Computed values

Pb3HfZr2Se9 in P3m1, at 4 GPa
functional: B3LYP
calculated E_gap: 1.18 eV

NaCuI2 in R-3m
functional: DFT-LDA
calculated E_gap: 1.34 eV

In4GaP4As in Cm, +2% biaxial strain in the (001) plane, other dimensions held
functional: DFT (PBE)
calculated E_gap: 0.28 eV

ordered WSe1.5Te0.5 in P3m1, -1.2% uniaxial strain along [1-100]
functional: DFT-LDA
calculated E_gap: 0.83 eV

Fe3Co8Pd in P2/m, -2% biaxial strain in the (010) plane
functional: DFT (PBEsol)
calculated E_gap: 0.00 eV

YGaAl6N8 in Pm
functional: HSE06@PBE
calculated E_gap: 4.06 eV

ordered Sn0.25Ge0.25Si0.5O2 in Cmmm, +0.8% biaxial strain in the (001) plane
functional: HSE03
calculated E_gap: 3.65 eV

MnPdPtNi in Pmmm, at 8 GPa
functional: LAK
calculated E_gap: 0.00 eV

WMo2Si6 in C222
functional: r2SCAN meta-GGA
remark: doubtful: so small a gap may close between the k-points
calculated E_gap: 0.04 eV

Mg6S4TeSe in P3
functional: PBE0@PBE
calculated E_gap: 4.33 eV

SnMgO2 in P21/m
functional: HSE06@PBE
calculated E_gap: 2.56 eV

Cs4RhCuC4 in P-3m1, +3% biaxial strain in the (11-20) plane
functional: DFT (PBEsol)
calculated E_gap: 0.98 eV

thallium bismuth disulfide (TlBiS2) in R-3m, -2.4% uniaxial strain along [11-20]
functional: DFT-LDA
calculated E_gap: 0.00 eV
measured: unstrained TlBiS2 (R-3m): band gap 0.4 eV

ordered CuIn0.25Ga0.75O2 in P-3m1
functional: vdW-DF-cx
calculated E_gap: 0.45 eV

InGa4AlAs6 in P3m1, -1% uniaxial strain along [0001]
functional: HSE06@PBE
calculated E_gap: 1.03 eV

Sn2NBr, sheet, -0.8% uniaxial strain in its plane, at right angles to a shortest lattice vector
functional: HSE06@PBE
calculated E_gap: 1.07 eV